1. LaBiZnFeO6 (Pc, monoclinic): r2SCAN+U sizes of spin moments (with spin-orbit coupling, Fe) 3.77 μB